Compound, Space group, Theory, Remark, Highest Γ-point phonon frequency [cm^-1]
TiCuZnIn, "F-43m, #216", r2SCAN, without LO-TO splitting, 210